DFT results

PBEsol predicts that a thin film exposing the (001) face of Ni$_{3}$La$_{2}$Si$_{2}$ (about 12 Å thick (on the ordered crystal's own axes), with Pd for the outermost Ni) has an electronic DOS in a window of about ±0.2 eV centered on the Fermi energy of 0.654 states/eV per atom.

PBEsol gives InHfSc$_{2}$ in P4/mmm, no. 123 a θ$_{D}$ from elastic constants of 301.1 K.

PBEsol gives the (001) surface of Fe2Ni in Cmcm (8.5 Å film) a theoretical E$_{g}$ of 0.0 eV.

r2SCAN gives Pt substituting for Cu (site 2 of 2) in Zn$_{10}$Cu$_{2}$Mg in P$\bar{1}$, no. 2 (1 in 4) a ΔE$_{sub}$ of -1.3 eV.